a mean-field microkinetic model on optB88-vdW//rev-vdW-DF2 (worse than guessing on published processes) gives ABC-type thermal ALD of Ir on Ir(211) (A = Ir(EtCp)(cod), B = O₃, C = H₂) (doses: 10 Pa for 2 s then 100 Pa for 10 s then 100 Pa for 10 s, with 5 s purges, cod: 1,5-cyclooctadiene) (remark: this model missed its lab check; every site acts as a step edge in the model; the precursor already loosens a ligand as it lands; the model has no sink for the precursor's carbon, so any that stays limits growth; no sign that the precursor is stable; near this end, the outcome rests on a by-product's vapour pressure, which is very unsure; near this end, etching may be this functional's error) a highest temperature of the ALD window (scanned from 50 to 400 °C) of 375 °C.

a mean-field microkinetic model on rev-vdW-DF2 (worse than guessing on published processes) predicts that Ru deposition on an Ru(10-11) substrate by thermal ALD with sequential exposures to Ru(MeNC(Me)NMe)2(CO)₂ and O₃ (doses: 10 Pa for 2 s then 100 Pa for 10 s, with 5 s purges, Me-amd: N,N'-dimethylacetamidinate) (remark: this model missed its lab check; the precursor already loosens a ligand as it lands; the model has no sink for the precursor's carbon, so any that stays limits growth; no sign that the precursor is stable; saturation is unsure, as dense layers rebuild the surface; rests on which adsorbates are assumed to crowd each other; the precursor may go on decomposing, so the real window may end far lower; the film may be impure) has a highest temperature of the ALD window (scanned from 50 to 400 °C) of 400 °C.

a mean-field microkinetic model on rev-vdW-DF2 (worse than guessing on published processes) gives thermal ALD Ni on Ni(111), pulse sequence NiCl₂ → O₂ → H₂ (doses: 10 Pa for 2 s then 100 Pa for 10 s then 100 Pa for 10 s, with 5 s purges) (remark: this model missed its lab check; growth may be false or begin too cold, as the functionals may put it too far downhill; may miss an oxide, with no Hubbard U; the precursor would condense; the film may be impure; by-products leave only because the model's crowding weakens their binding) a highest temperature of the ALD window (scanned from 50 to 400 °C) of 375 °C.